Calculations on cubic MoTa in Pm-3m, cubic (in the unit cell of MoW) with DFT (PBEsol) (remark: without LO-TO splitting) yield a highest zone-center phonon frequency of 249 cm-1.
Calculations on hexagonal CHf2Sb in P63/mmc, hexagonal with optPBE-vdW (remark: without LO-TO splitting) yield a highest zone-center phonon frequency of 548 cm-1.
With PET-MAD-S 1.6 (machine-learned potential), we obtain for rhombohedral ordered BaS0.25Se0.75 in R-3m, rhombohedral (remark: without LO-TO splitting) a highest zone-center phonon frequency of 218 cm-1.
Calculations on monoclinic C3Ta2Ti2W2 in C2/m, monoclinic with MACE-MPA-0 (machine-learned potential) (remark: without LO-TO splitting) yield a highest zone-center phonon frequency of 627 cm-1.
With DFT (PBEsol), we obtain for tetragonal Hg3PbTe4 in I-42m, tetragonal (remark: without LO-TO splitting) a highest zone-center phonon frequency of 129 cm-1.
With SevenNet-l3i5 (machine-learned potential), we obtain for Ti5Mo2 in I4/mmm (remark: doubtful: it relaxed to a cell whose proportions differ from the given one's by over 8%; without LO-TO splitting) a highest zone-center phonon frequency of 179 cm-1.
With MACE-MPA-0 (machine-learned potential), we obtain for tetragonal Ge2RuV5 in P-4m2, tetragonal (remark: without LO-TO splitting) a highest zone-center phonon frequency of 231 cm-1.
Calculations on Pd3Al in P63/mmc with MACE-MPA-0 (machine-learned potential) (remark: without LO-TO splitting) yield a highest zone-center phonon frequency of 235 cm-1.
Calculations on tetragonal CoIr2Sc in P4/mmm, tetragonal with SevenNet-l3i5 (machine-learned potential) (remark: without LO-TO splitting) yield a highest zone-center phonon frequency of 263 cm-1.
With PET-OMAD-S (machine-learned potential), we obtain for tetragonal Al3Pt2Rh in P4/mmm, tetragonal (remark: without LO-TO splitting) a highest zone-center phonon frequency of 344 cm-1.
Calculations on cubic Ga3Y in Pm-3m, cubic (-3% equibiaxial strain in (001)) with PET-MAD-S 1.6 (machine-learned potential) (remark: without LO-TO splitting) yield a highest zone-center phonon frequency of 217 cm-1.
Calculations on cubic Cu3MnTe4 in P-43m, cubic with r2SCAN meta-GGA (remark: doubtful; without LO-TO splitting) yield a highest zone-center phonon frequency of 215 cm-1.